{"compound": "α-cristobalite SiO₂(101) terminated by 4.9 non-geminal single silanol groups per nm²", "system": "reaction O-SiMe2(NMe2)* + H2O2 → O-SiMe2(OOH)* + HNMe2 (co-reactant's ligand exchange; following O-H* + SiMe2(NMe2)2 → O-SiMe2(NMe2)* + HNMe2; the grafted Si is bonded to one O of the surface), 1.63 nm² cell", "method": "ωB97M-V//r2SCAN+rVV10", "remark": "r2SCAN+rVV10 missed its lab check on barriers; a higher saddle may lie on the way; a lower path may exist", "activation energy from the adsorbed state [eV]": 0.89, "saddle-point energy relative to the separated reactants [eV]": 0.20, "reverse activation energy from the adsorbed products [eV]": 1.43, "overall kinetic barrier for reaction and desorption (largest cumulative climb between any state and a later one) [eV]": 0.90}
{"compound": "β-Si₃N₄(0001) with a mixed termination of 6.0 NH₂ nm⁻² and 6.0 NH nm⁻²", "system": "etch step (*N)2(*NH)Si(OCH3) + HF(g) → (*N)2SiF(OCH3)···*NH2 (HF adding across the Si-N back bond (to *NH)), 1.50 nm² cell", "method": "HSE06-D3(BJ)//r2SCAN+rVV10 with a CCSD(T) cluster correction", "remark": "r2SCAN+rVV10 missed its lab check on barriers", "activation energy from the adsorbed state [eV]": 1.58, "relative TS energy (separated reactants = 0) [eV]": 0.89, "ΔE‡_rev [eV]": 0.37}
{"compound": "2×1-reconstructed Si(100) with both atoms of each dimer terminated by one H apiece", "system": "reaction Si-H* + SiMe3(NMe2) → Si-NMe2* + SiHMe3 (SiMe3(NMe2) = (dimethylamino)trimethylsilane), 1.18 nm² cell", "method": "HSE06-D3(BJ)//r2SCAN+rVV10", "remark": "r2SCAN+rVV10 missed its lab check on barriers", "activation barrier from the adsorbed state [eV]": 1.32, "ETS − E(separated reactants) [eV]": 0.77}
{"compound": "clean Si₀.₅Ge₀.₅(100)-p(2×2) with buckled dimers", "system": "reaction PH3 → PH2* + H*, 1.22 nm² cell", "method": "r2SCAN+rVV10", "remark": "this method missed its lab check on barriers; a lower path may exist; one random arrangement of the alloy", "activation barrier from the adsorbed state [eV]": 0.51, "ETS − E(separated reactants) [eV]": -0.76}
{"compound": "a-HfO₂ slab with 6.7 surface OH per nm²", "system": "reaction C3H9OSi* + H* → C3H10OSi at a full inhibitor layer of chlorotrimethylsilane (bound by SiMe3Cl + H* → SiC3H9* + HCl; 2.5 per nm²), 1.19 nm² cell", "method": "r2SCAN+rVV10", "remark": "this method missed its lab check on layers' densities and losses; one patch of a glass that a learned potential made", "energy barrier [eV]": 0.80, "heat of reaction at the DFT energy level (ΔE), to adsorbed products [eV]": 0.79, "overall reaction energy to the desorbed, non-interacting products [eV]": 2.28, "energy cost of desorbing the volatile by-product [eV]": 1.49}
{"compound": "clean W(110)", "system": "reaction nPrCOOH → C4H7O2* + H* (by C-H scission; nPrCOOH = butanoic acid), 1.13 nm² cell", "method": "rev-vdW-DF2//r2SCAN+rVV10", "remark": "r2SCAN+rVV10 missed its lab check on barriers; the adsorbed molecule has a nearly broken bond", "activation barrier from the adsorbed state [eV]": 0.60}
{"compound": "Ge(100)-(2×1), with one H on each dimer atom", "system": "reaction Ge-H* + SiMe3(NMe2) → Ge-NMe2* + SiHMe3 (ligand's swap with surface hydrogen), 1.28 nm² cell", "method": "ωB97M-V//r2SCAN+rVV10", "remark": "not checked against measurements", "activation energy from the adsorbed state [eV]": 1.72, "saddle-point energy relative to the separated reactants [eV]": 1.21, "reverse activation energy from the adsorbed products [eV]": 1.22, "overall kinetic barrier for reaction and desorption (largest cumulative climb between any state and a later one) [eV]": 1.72}
{"compound": "a-TiO₂ slab with 4.1 surface OH per nm²", "system": "reaction O-H* + Hf(MeCp)2Me2 → O-Hf(MeCp)Me2* + MeCpH (Hf(MeCp)2Me2 = dimethylbis(methylcyclopentadienyl)hafnium), 1.46 nm² cell", "method": "r2SCAN+rVV10", "remark": "this method missed its lab check on barriers; one patch of a glass that a learned potential made", "activation barrier from the adsorbed state [eV]": 1.02, "ETS − E(separated reactants) [eV]": -0.19}